At the kinetic Monte Carlo on the mean of r2SCAN and BEEF-vdW level, oxygen adsorbed on +2%-strained Ru(0001) after dosing 3 L O$_2$ at 350 K shows an O coverage of 0.28 ML.